Computed values

ZnBaB₂O₅ (C2, No. 5) by DFT (r2SCAN) => density 4.27 g/cm³, energy above competing phases 9 meV/atom, cohesive energy 5.96 eV/atom
MgCa₂Li₄Si₂N₆ (C2/m, No. 12), temperature: 300, mass of: Li, mass: 1.0 by Boltzmann equation in r2SCAN, with Li's mass set to 1 => share of the lattice thermal conductivity that is tunnelling between modes at 300 K by the Boltzmann equation in r2SCAN, with one element's mass changed 3.00 %, share of the heat-carrying phonons' scattering that is by four-phonon collisions at 300 K by the Boltzmann equation in r2SCAN, with one element's mass changed 8.0 %, free path beyond which half of the heat is carried at 300 K by the Boltzmann equation in r2SCAN, with one element's mass changed 39.9 nm, lattice thermal conductivity along a at 300 K by the Boltzmann equation in r2SCAN, with one element's mass changed 12.73 W/(m K), lattice thermal conductivity along b at 300 K by the Boltzmann equation in r2SCAN, with one element's mass changed 10.40 W/(m K), lattice thermal conductivity along c at 300 K by the Boltzmann equation in r2SCAN, with one element's mass changed 12.03 W/(m K)
HfZrNiP (P21/m) by Ziman's formula (on r2SCAN's electron-phonon coupling, with PBEsol's spin-orbit correction) => rise of the phonon-limited resistivity with temperature at 300 K in r2SCAN, with any correction for spin-orbit coupling 0.372 % per K
Bi₃Se₄ (R-3m, No. 166) by G0W0 from r2SCAN => narrowing of the bands at the Fermi level by G0W0 from r2SCAN -4 %, occupied bandwidth by G0W0 from r2SCAN 6.51 eV, quasiparticle weight Z at the Fermi level by G0W0 from r2SCAN 0.733
Sc5GeSe5 (C2/m) by DFT (r2SCAN) => resistivity at 300 K of a square wire 8 nm wide in r2SCAN, with any correction for spin-orbit coupling 46.5 μΩ cm, Drude lifetime of the electrons at 300 K in r2SCAN, with any correction for spin-orbit coupling 21.7 fs, phonon-limited resistivity at 77 K by Ziman's formula in r2SCAN, with any correction for spin-orbit coupling 3.25 μΩ cm, plasma energy in r2SCAN, with any correction for spin-orbit coupling 2.82 eV, rise of the phonon-limited resistivity with temperature at 300 K in r2SCAN, with any correction for spin-orbit coupling 0.382 % per K, ratio of the highest to the lowest resistivity by direction 1.27
InGd₃O₆ (Ia-3, No. 206), temperature: 300 by Boltzmann equation in PET-OMat, on a structure that the potential relaxed and DFT didn't => mean width of the phonons, as a share of their frequency, at 300 K by the Boltzmann equation in a learned potential 2.87 %, share of the lattice thermal conductivity that is tunnelling between modes at 300 K by the Boltzmann equation in a learned potential 11.71 %, share of the heat-carrying phonons' scattering that is by four-phonon collisions at 300 K by the Boltzmann equation in a learned potential 3.4 %, free path beyond which half of the heat is carried at 300 K by the Boltzmann equation in a learned potential 69.8 nm
Ba8AuBi5 (I-4) by r2SCAN+rVV10 => formation energy -1.15 eV per atom
Ga₂MnTi (P4/mmm, No. 123) by DFT (r2SCAN) => largest atomic moment 3.55 μB, magnetisation 0.59 T, size of the spin polarisation at Fermi level 15 %, lead of parallel spins over the best other order 46 meV per magnetic atom
AlGaZn₃O₆ (R3m, No. 160) by DFT (r2SCAN) => volume 10.7 Å³ per atom
Ga₂Sr₃N₄ (Pnna, No. 52) by hybrid DFT (HSE06) => lattice thermal conductivity along a at 300 K by the Boltzmann equation in HSE06 2.59 W/(m K), lattice thermal conductivity along b at 300 K by the Boltzmann equation in HSE06 3.18 W/(m K), lattice thermal conductivity along c at 300 K by the Boltzmann equation in HSE06 2.12 W/(m K), free path beyond which half of the heat is carried at 300 K by the Boltzmann equation in HSE06 18.5 nm, mean lattice thermal conductivity with one isotope of each element at 300 K by the Boltzmann equation in HSE06 2.66 W/(m K), share of the heat-carrying phonons' scattering that is by four-phonon collisions at 300 K by the Boltzmann equation in HSE06 6.0 %
tetradymite Bi₂Te₂S(0001) surface by r2SCAN+rVV10 => surface energy 0.15 J/m²
zircon-type CrHoO₄ by r2SCAN+U => bulk modulus 146 GPa
Sc₄Ba₃O₉ (R-3m, No. 166) by r2SCAN0 => net magnetic moment 0.00 μB per atom
Ga₂SrB₂O₇(112) surface (Cmcm, No. 63) by DFT (r2SCAN) => surface energy 1.02 J/m²
LiBC (P63/mmc) by a photodiode's simulation (drift-diffusion, with HSE06's gap and carriers and r2SCAN+rVV10's spectrum) (remark: for evenly absorbed light, since the calculation absorbs none) => photodiode bandwidth 47.72 GHz, saturation current density 18716.3 A/cm²
laitakarite (Bi₄Se₃) by r2SCAN+D4 => net magnetic moment 0.00 μB per atom
Al₂ZnTi (P4/mmm, No. 123) by phonons alone in r2SCAN, at 300 K => mean free path of electrons at 300 K 22.0 nm, phonon-limited resistivity at 300 K 6.71 μΩ cm
Rh₆ScGe₄ (P-6m2, No. 187) by phonons alone in r2SCAN, at 300 K => mean free path of electrons at 300 K in r2SCAN, with any correction for spin-orbit coupling 6.9 nm, phonon-limited resistivity at 300 K 39.86 μΩ cm
Ir₃Pu₂Ge (R-3m, No. 166) by DFT (r2SCAN) (remark: the magnetic order is undecided) => net magnetic moment 1.64 μB per atom
MoPd7 (C2/m) by DFT (r2SCAN) => formation energy -0.08 eV per atom
Ga₂InY₂ (P4/mbm, No. 127) by DFT (r2SCAN) => density 6.27 g/cm³, energy above competing phases -30 meV/atom, cohesive energy 4.02 eV/atom, states at Fermi level 0.57 per eV per atom
USe₂Br₂ (P-1, No. 2), gap: own, wavelength: 193, period: 100, width: 30, height: 150 by r2SCAN+rVV10, with independent particles => film's refractive index n at 193 nm 2.00, film's extinction coefficient k at 193 nm 1.36
Pd₄SrSb₂(211) surface (P4₂/mnm, No. 136) by DFT (r2SCAN) => surface energy 0.87 J/m²
SnTi₃O₈ (P2, No. 3) by hybrid DFT (HSE06) (remark: without LO-TO splitting) => highest zone-center phonon frequency 821 cm⁻¹
schafarzikite-type ZnSb₂O₄ by HSE06, of the electrons alone, at long wavelengths => birefringence 0.087, refractive index 2.043
ZnHg₃Se₄ (I-42m, No. 121) by r2SCAN+rVV10 => volume 27.2 Å³ per atom
TaRhO₄ (I4₁md, No. 109) by AMSET without the carriers' screening of phonons (r2SCAN's bands fitted to HSE06's, with spin-orbit coupling) => share of polar phonons in the pure crystal's scattering of holes at 600 K 98 %, ratio of the best axis's peak power factor with holes at 600 K by AMSET to the worst axis's at that doping 1.2, peak power factor with holes at 600 K by AMSET along the best axis 4.3 μW/(cm K²), conductivity with 10¹⁹ holes per cm³ at 600 K by AMSET 4 S/cm, mobility with 10¹⁹ holes per cm³ at 600 K by AMSET 3 cm²/(V s)
SnHgAg₂TeSe₃ (Cm, No. 8) by DFT (r2SCAN) => volume 29.5 Å³ per atom
IrNi₃Y₂(10-17) surface (R-3m, No. 166), spin polarisation off by DFT-PBEsol => work function 3.55 eV
Sn₂SeS (P2₁/m, No. 11) by hybrid DFT (HSE06) => computed least direct gap 1.41 eV
YZnSn (P63/mmc), wavelength: 633, thickness: 10 by r2SCAN+rVV10, from the optical spectrum => plasma energy of the free electrons 2.30 eV
AlRbS₃ (Cc, No. 9) by DFT (r2SCAN) => computed band gap 2.76 eV